Q: What does r2SCAN+rVV10 give for HfTaSi (I4/mmm)?
A: The calculated band-gap energy is 0.0 eV.